Simulation summary

Crystal, Space group, System, Functional, Remark, Result
Ti₃Sn₇O₂₀, Cmmm, -, r2SCAN meta-GGA, -, net spin moment 0.00 μB per atom
Ta₂Fe₃Ge(11-20) surface, P6₃/mmc, -, r2SCAN meta-GGA, -, surface energy σ 2.43 J/m²
Ag2GaAlS4, I-4, -, HSE06 hybrid DFT, -, calculated band gap Eg 2.74 eV
brownmillerite-type Sr₂Fe₂O₅, Ima2, -, "HSE06, on the structure from r2SCAN+U+rVV10, of the electrons alone, at long wavelengths", -, linear birefringence 0.073; refractive index n 2.090
NaBa₂O, Cmme, -, anisotropic Eliashberg theory in r2SCAN, -, "superconducting transition temperature from anisotropic Eliashberg theory in r2SCAN, including any correction for spin-orbit coupling 0.0 K"
Y3Au4Ga7, C2/m, (100) surface, r2SCAN meta-GGA, -, workfunction 3.81 eV
Au₄Si, I-42m, -, r2SCAN meta-GGA, -, volumetric mass density 15.03 g/cc; ΔE vs. competing phases -15 meV/atom; cohesion energy 3.69 eV atom⁻¹; electronic density of states at the Fermi level N(EF) 0.10 per eV per atom
rhombohedral samarium, -, -, r2SCAN meta-GGA, 4f moments left out, net spin moment 0.00 μB per atom